According to GGA-PBEsol, Cs2AgAuO2 in Amm2 (2:2 superlattice) has a hole mass (harmonic mean over directions) of 0.559 m_e.
According to DFT-LDA, BaSrCuO2Br in R-3m (2:2 superlattice) (remark: doubtful) has a hole mass (harmonic mean over directions) of 7.949 m_e.
According to PBE+D3(BJ), zirconium tetrachloride (ZrCl4) in P2/c (remark: doubtful) has a hole mass (harmonic mean over directions) of 1.853 m_e.
According to GGA-PBE, Al2InGaP2As2 in R3m (1 + 1 superlattice) has a hole mass (harmonic mean over directions) of 0.203 m_e.
At the GGA-PBE level, MgCdHg2Te4 in Pm (1:1 superlattice) shows a hole mass (harmonic mean over directions) of 0.090 m_e.
According to TPSS, SnGeTeSe in Cm (2:2 superlattice) (remark: doubtful: the gap is so narrow that the bands may be inverted) has a hole mass (harmonic mean over directions) of 0.131 m_e.
At the GGA-PBE level, InGaAsP in Pmm2 shows a hole mass (harmonic mean over directions) of 0.069 m_e.
According to r²SCAN, HfZrSn2O8 in P2_1 (2:2 superlattice) has a hole mass (harmonic mean over directions) of 1.716 m_e.
At the GGA-PBEsol level, MgZnSn2Se4 in Pm (1:1 superlattice) shows a hole mass (harmonic mean over directions) of 0.482 m_e.
According to r²SCAN, LaScAg2O4 in P2/m (1:1 superlattice) (remark: doubtful) has a hole mass (harmonic mean over directions) of 0.940 m_e.
According to GGA-PBE, PdPtAs4 in P-1 (1:1 superlattice) has a hole mass (harmonic mean over directions) of 0.771 m_e, a shear modulus (Hill average) of 42.78 GPa, a Young's modulus (Hill average) of 109.0 GPa, a highest zone-centre vibration of the computed cell of 268.8 cm⁻¹, a Poisson's ratio (Hill average) of 0.274 and a longitudinal speed of sound in a polycrystal of 4.141 km/s.
According to GGA-PBE, wurtzite gallium nitride has a hole mass (harmonic mean over directions) of 0.383 m_e. Experimentally, it has a hole mass of 0.8 m_e (hexagonal, 300 K).
According to GGA-PBEsol, SnMgSi2N4 in Cm has a hole mass (harmonic mean over directions) of 0.937 m_e.
At the GGA-PBEsol level, Sn2Ge2SeSTe2 in Pm (1:1 superlattice) (remark: doubtful: the gap is so narrow that the bands may be inverted) shows a hole mass (harmonic mean over directions) of 0.377 m_e.
At the DFT-LDA level, SnGe3S2Se2 in Pm shows a hole mass (harmonic mean over directions) of 0.315 m_e.
According to GGA-PBE, Al3Ga3P2As2Sb2 in Pc (2 + 2 superlattice) has a hole mass (harmonic mean over directions) of 0.178 m_e.
At the BLYP level, CsLuS2 in R-3m shows a hole mass (harmonic mean over directions) of 0.561 m_e.
At the GGA-PBEsol level, ferroelectric lithium tantalate in R3c (remark: doubtful) shows a hole mass (harmonic mean over directions) of 1.861 m_e.
According to GLLB-SC, CuAu-ordered GaAlAs2 has a hole mass (harmonic mean over directions) of 0.201 m_e.
At the GGA-PBE level, AlGaAsP in Pmm2 (4:4 superlattice) shows a hole mass (harmonic mean over directions) of 0.242 m_e.
At the GGA-PBE level, GaAlS3 in Cc shows a hole mass (harmonic mean over directions) of 1.543 m_e.
According to r²SCAN, AlIn2GaN4 in Cm (1:1 superlattice) has a hole mass (harmonic mean over directions) of 0.334 m_e.
According to LDA+U, tetragonal PbTiO3 in P4mm has a hole mass (harmonic mean over directions) of 0.582 m_e.
At the DFT-LDA level, Cd2Zn2TeSe2S in R3m (1 + 1 superlattice) (remark: doubtful: the gap is so narrow that the bands may be inverted) shows a hole mass (harmonic mean over directions) of 0.147 m_e.